Simulation summary

formula & system & functional & remark & log10 of the net rate per site in s⁻¹, ignoring competing reactions (150 °C) & log10 of the net rate per site in s⁻¹, ignoring competing reactions (250 °C) & log10 of the net rate per site in s⁻¹, ignoring competing reactions (350 °C) \\
\hline
a-HfO$_{2}$ slab with 6.7 surface OH per nm² & reaction [C2H2N3]* + HfCl4 → Cl* + [C2H2N3]HfCl3* at a full inhibitor layer of 1,2,4-triazole (bound by triazole + OH* → C2H2N3* + H2O; 4.2 per nm²), 1.19 nm² cell, gas at 10 Pa & transition-state theory on HSE06-D3(BJ)//r²SCAN+rVV10 & not checked against measurements; from a constrained structure, not a true saddle; one patch of a glass that a learned potential made; the product can fall back, so it assumes a further step that takes 1 s; with estimated vibrations & 0.7 & 0.6 & -1.2 \\